First-principles data

Task: estimate the DFT (r2SCAN) result for MoNa3O3F3 [R3].
Answer: C15 -5.3 GPa

Task: estimate the DFT (r2SCAN) result for Hf2Mn3Co [R-3m].
Answer: C11 238 GPa, C12 62.8 GPa, C13 58.0 GPa, C33 250 GPa, C44 86.3 GPa and C14 14.9 GPa

Task: estimate the r²SCAN+rVV10 result for C2H9GeNO [Pnma].
Answer: C44 2.5 GPa, C55 10.6 GPa and C66 3.2 GPa

Q: What does r²SCAN+rVV10 give for Er2BaTe4 [Pnma]?
A: The C11 is 77.0 GPa, the C12 is 25.9 GPa, the C13 is 29.3 GPa, the C22 is 78.3 GPa, the C23 is 33.7 GPa and the C33 is 80.3 GPa.

Task: estimate the DFT (r2SCAN) result for Au2O6S [Pc].
Answer: C11 116 GPa, C12 45.9 GPa, C13 38.8 GPa, C22 105 GPa, C23 31.6 GPa and C33 42.3 GPa

Task: estimate the DFT (r2SCAN) result for In3Mg8 [C2/m].
Answer: C44 19.3 GPa, C55 21.0 GPa, C66 21.6 GPa, C15 -1.7 GPa, C25 2.4 GPa and C35 -1.8 GPa

Q: What does DFT (r2SCAN) give for Al2Ir3Ti3 [R3m]?
A: The C11 is 377 GPa, the C12 is 134 GPa, the C13 is 122 GPa, the C33 is 366 GPa, the C44 is 111 GPa and the C14 is -15.5 GPa.

Q: What does DFT (r2SCAN) give for Al2La3Ge4 [C2/m]?
A: The C11 is 118 GPa, the C12 is 51.9 GPa, the C13 is 18.6 GPa, the C22 is 125 GPa, the C23 is 63.8 GPa and the C33 is 124 GPa.

Task: estimate the DFT (r2SCAN) result for Sc6C2NS2 [C2/m].
Answer: C44 85.0 GPa, C55 91.0 GPa, C66 88.9 GPa, C15 -11.9 GPa, C25 9.9 GPa and C35 -0.1 GPa

Q: What does DFT (r2SCAN) give for ZnLa2Si3 [Fmmm]?
A: The C11 is 186 GPa, the C12 is 51.5 GPa, the C13 is 47.9 GPa, the C22 is 128 GPa, the C23 is 49.8 GPa and the C33 is 191 GPa.

Task: estimate the DFT (r2SCAN) result for Ni2LaCa2 [C2/c].
Answer: C44 11.8 GPa, C55 11.9 GPa, C66 16.3 GPa, C15 -6.3 GPa, C25 -9.5 GPa and C35 -5.2 GPa

Task: estimate the DFT (r2SCAN) result for AgBaF6 [P-1].
Answer: C44 32.7 GPa, C55 26.4 GPa, C66 28.5 GPa, C14 11.5 GPa, C15 -1.7 GPa and C16 0.3 GPa

Task: estimate the DFT (r2SCAN) result for SnZnRhRu [F-43m].
Answer: C11 305 GPa, C12 148 GPa and C44 105 GPa

Task: estimate the DFT (r2SCAN) result for Ag3InF8 [P1].
Answer: C45 -1.2 GPa, C46 2.0 GPa and C56 0.2 GPa

Task: estimate the DFT (r2SCAN) result for Al2Y6ON [Fm-3m].
Answer: C11 182 GPa, C12 45.6 GPa and C44 64.0 GPa

Q: What does DFT (r2SCAN) give for Au8Cr [I4/mmm]?
A: The C11 is 176 GPa, the C12 is 126 GPa, the C13 is 140 GPa, the C33 is 165 GPa, the C44 is 31.3 GPa and the C66 is 14.8 GPa.

Task: estimate the r²SCAN+U result for MgFe2PdO6 [R3].
Answer: C15 12.1 GPa

Q: What does r²SCAN+U give for Mo2CrLiO8 [P-1]?
A: The C24 is -10.3 GPa, the C25 is 3.1 GPa, the C26 is -14.7 GPa, the C34 is 6.6 GPa, the C35 is 15.6 GPa and the C36 is -16.4 GPa.

Task: estimate the DFT (r2SCAN) result for MgGe2O5 [P-1].
Answer: C45 3.6 GPa, C46 2.3 GPa and C56 18.9 GPa

Q: What does DFT (r2SCAN) give for ZrRhPtCu [Pmmm]?
A: The C11 is 304 GPa, the C12 is 156 GPa, the C13 is 171 GPa, the C22 is 284 GPa, the C23 is 153 GPa and the C33 is 293 GPa.

Task: estimate the DFT (r2SCAN) result for CaScSi3O9H [P-1].
Answer: C24 3.0 GPa, C25 -7.2 GPa, C26 -12.9 GPa, C34 9.5 GPa, C35 -0.1 GPa and C36 -8.1 GPa

Q: What does DFT (r2SCAN) give for CaLa2GeO6 [R-3]?
A: The C15 is -19.7 GPa.

Q: What does DFT (r2SCAN) give for TiRuZn [I4mm]?
A: The C11 is 279 GPa, the C12 is 148 GPa, the C13 is 123 GPa, the C33 is 237 GPa, the C44 is 101 GPa and the C66 is 139 GPa.

Q: What does DFT (r2SCAN) give for Sc4Y3S8 [C2/m]?
A: The C11 is 211 GPa, the C12 is 29.3 GPa, the C13 is 26.9 GPa, the C22 is 211 GPa, the C23 is 26.0 GPa and the C33 is 210 GPa.